Calculated properties

Q: What does DFT (PBEsol) give for a (010)-oriented monoclinic AlBN2 surface (Cm) (film thickness 6.7 Å)?
A: The mean NN distance is 1.560 Å, the height difference between the highest and lowest nuclei in the film is 5.797 Å and the shortest interatomic contact is 1.342 Å.

Q: What does DFT (PBEsol) give for a (100)-oriented monoclinic Ni-Al compound NiAl2 surface (C2/m) (film thickness 12.6 Å)?
A: The mean NN distance is 2.489 Å, the height difference between the highest and lowest nuclei in the film is 11.01 Å and the shortest interatomic contact is 2.447 Å.

Q: What does DFT (PBE) give for the (101) face of tetragonal FeO (iron oxide) (P42/mmc) (film thickness 7.4 Å) (remark: not the ground state)?
A: The mean NN distance is 1.885 Å, the height difference between the highest and lowest nuclei in the film is 6.596 Å and the shortest interatomic contact is 1.869 Å.

Task: estimate the DFT (PBEsol) result for the (101) face of tetragonal Fe2B (iron boride) (I4/mcm) (film thickness 4.8 Å).
Answer: mean NN distance 2.040 Å, height difference between the highest and lowest nuclei in the film 3.570 Å and shortest interatomic contact 1.981 Å

Task: estimate the rev-vdW-DF2 result for an isolated sheet of monoclinic MnP2GeSe6 (C2) (thickness 1 layer).
Answer: mean NN distance 2.335 Å, thickness between the outermost atoms 3.452 Å and a-axis length 6.481 Å

Task: estimate the DFT (PBEsol) result for a (11-20)-oriented rhombohedral Ru-Cu-Al compound RuCuAl4 surface (R-3m) (film thickness 6.1 Å).
Answer: mean NN distance 2.463 Å, height difference between the highest and lowest nuclei in the film 4.257 Å and shortest interatomic contact 2.437 Å

Q: What does DFT (PBEsol) give for a thin film exposing the (010) face of Sc2Pt3Si2 (scandium platinum silicide) (thickness ≈ 13 Å, La substituted for the outermost Sc)?
A: The mean NN distance is 2.529 Å, the thickness between the outermost atoms is 12.16 Å and the substituent–host nearest-neighbor distance in the film is 2.904 Å.

Q: What does PBE+D3(BJ) give for an isolated sheet of orthorhombic Ti2N2ClBr (Pmm2) (thickness 1 layer)?
A: The mean NN distance is 2.175 Å, the thickness between the outermost atoms is 5.353 Å, the a-axis length is 3.299 Å and the cell parameter along the b axis is 3.924 Å.

Q: What does DFT (PBE) give for the (001) surface of orthorhombic PtSi (Pnma) (9.0 Å film)?
A: The mean NN distance is 2.414 Å, the height difference between the highest and lowest nuclei in the film is 8.040 Å and the shortest interatomic contact is 2.381 Å.

Q: What does r2SCAN+rVV10 give for an isolated sheet of graphite (C) (P63/mmc) (layer count 3)?
A: The mean NN distance is 1.418 Å, the thickness between the outermost atoms is 6.751 Å and the average interlayer spacing is 3.375 Å.

Q: What does DFT-LDA give for a (100)-oriented tetragonal Cs2TiBrICl4 surface (I4mm) (film thickness 7.4 Å)?
A: The mean NN distance is 2.628 Å, the height difference between the highest and lowest nuclei in the film is 6.829 Å and the shortest interatomic contact is 2.270 Å.

Task: estimate the PBE+D3(BJ) result for an isolated sheet of trigonal MoSSe (P-3m1) (layer count 3).
Answer: mean NN distance 2.446 Å, thickness between the outermost atoms 15.71 Å and average interlayer spacing 6.232 Å

Task: estimate the DFT (PBEsol) result for the (010) face of orthorhombic HfTaNbC3 (hafnium tantalum niobium carbide) (Imm2) (film thickness 6.7 Å).
Answer: mean NN distance 2.177 Å, height difference between the highest and lowest nuclei in the film 4.598 Å and shortest interatomic contact 2.079 Å

Task: estimate the DFT (PBEsol) result for a (001)-oriented tetragonal Pt-Cu compound PtCu2 surface (I4/mmm) (film thickness 4.9 Å).
Answer: mean NN distance 2.568 Å, height difference between the highest and lowest nuclei in the film 3.345 Å and shortest interatomic contact 2.568 Å

Q: What does DFT (PBEsol) give for the (110) face of tetragonal GaAlN2 (gallium aluminum nitride) (P4/mmm) (film thickness 18.6 Å)?
A: The mean NN distance is 2.058 Å, the height difference between the highest and lowest nuclei in the film is 16.73 Å and the shortest interatomic contact is 1.991 Å.

Task: estimate the DFT (PBE) result for a (11-20)-oriented rhombohedral InGaNAs surface (R3m) (film thickness 5.7 Å).
Answer: mean NN distance 2.102 Å, height difference between the highest and lowest nuclei in the film 4.619 Å and shortest interatomic contact 1.864 Å

Task: estimate the DFT (PBE) result for the (10-11) face of rhombohedral Ni3S2 (nickel sulfide) (R32) (film thickness 12.2 Å).
Answer: mean NN distance 2.230 Å, height difference between the highest and lowest nuclei in the film 10.23 Å and shortest interatomic contact 2.199 Å

Task: estimate the DFT (PBE) result for the (001) surface of rock-salt InN (Fm-3m) (11.8 Å film).
Answer: mean NN distance 2.337 Å, height difference between the highest and lowest nuclei in the film 9.386 Å and shortest interatomic contact 2.332 Å

Task: estimate the DFT (PBE) result for the (001) face of orthorhombic Ta2TiC3 (tantalum titanium carbide) (Immm) (film thickness 4.7 Å).
Answer: mean NN distance 2.171 Å, height difference between the highest and lowest nuclei in the film 3.171 Å and shortest interatomic contact 2.122 Å

Task: estimate the DFT (PBEsol) result for the (010) face of rammelsbergite (NiAs2) (film thickness 14.4 Å).
Answer: mean NN distance 2.312 Å, height difference between the highest and lowest nuclei in the film 13.06 Å and shortest interatomic contact 2.272 Å

Q: What does DFT (PBE) give for a (110)-oriented CsCl-type LaHg surface (film thickness 13.8 Å)?
A: The mean NN distance is 3.317 Å, the height difference between the highest and lowest nuclei in the film is 10.91 Å and the shortest interatomic contact is 3.265 Å.

Q: What does DFT (PBEsol) give for a thin film exposing the (11-20) face of NaBiS2 (sodium bismuth sulfide) (film thickness ~8 Å, {110}-oriented with respect to the parent cubic axes, Sb in place of the outermost Bi)?
A: The mean NN distance is 2.585 Å, the thickness between the outermost atoms is 6.091 Å and the substituent–host nearest-neighbor distance in the film is 2.475 Å.

Q: What does DFT (PBEsol) give for a thin film exposing the (110) face of Sc-Au-In compound ScAu2In (thickness ≈ 7 Å, Pd substituted for the outermost Au)?
A: The mean NN distance is 2.766 Å, the thickness between the outermost atoms is 4.858 Å and the substituent–host nearest-neighbor distance in the film is 2.676 Å.

Q: What does r2SCAN meta-GGA give for a (110)-oriented half-Heusler ZrPtSn surface (film thickness 6.8 Å)?
A: The mean NN distance is 2.703 Å, the height difference between the highest and lowest nuclei in the film is 4.907 Å and the shortest interatomic contact is 2.626 Å.

Task: estimate the DFT-LDA result for the (100) face of orthorhombic Ir2NiSi6 (iridium nickel silicide) (Immm) (film thickness 3.9 Å).
Answer: mean NN distance 2.312 Å, height difference between the highest and lowest nuclei in the film 1.971 Å and shortest interatomic contact 2.296 Å

Q: What does DFT (PBEsol) give for a (11-20)-oriented hexagonal Ag-Al compound AgAl3 surface (P-6m2) (film thickness 10.1 Å)?
A: The mean NN distance is 2.728 Å, the height difference between the highest and lowest nuclei in the film is 8.501 Å and the shortest interatomic contact is 2.692 Å.

Task: estimate the DFT (PBE) result for a (111)-oriented Cu surface (film thickness 8.4 Å) (remark: doubtful).
Answer: mean NN distance 2.550 Å

Q: What does r2SCAN meta-GGA give for a (010)-oriented orthorhombic Ti2HfCN2 surface (Imm2) (film thickness 8.7 Å)?
A: The mean NN distance is 2.089 Å, the height difference between the highest and lowest nuclei in the film is 6.654 Å and the shortest interatomic contact is 2.000 Å.

Task: estimate the DFT (PBE) result for a (110)-oriented tetragonal Ru-Pt-Ni-Al compound Ru2Pt2NiAl5 surface (P4mm) (film thickness 4.4 Å).
Answer: mean NN distance 2.538 Å, height difference between the highest and lowest nuclei in the film 2.269 Å and shortest interatomic contact 2.468 Å

Q: What does DFT (PBE) give for a (110)-oriented tetragonal SnGeO4 surface (I41md) (film thickness 9.4 Å)?
A: The mean NN distance is 1.911 Å, the height difference between the highest and lowest nuclei in the film is 9.107 Å and the shortest interatomic contact is 1.824 Å.

Q: What does DFT (PBEsol) give for the (11-20) surface of LiGaS2 (P3m1) (11.4 Å film)?
A: The mean NN distance is 2.255 Å, the height difference between the highest and lowest nuclei in the film is 10.57 Å and the shortest interatomic contact is 2.140 Å.

Task: estimate the DFT (PBE) result for the (010) surface of ScTaO4 (C2/c) (16.2 Å film).
Answer: mean NN distance 1.941 Å, height difference between the highest and lowest nuclei in the film 15.56 Å and shortest interatomic contact 1.872 Å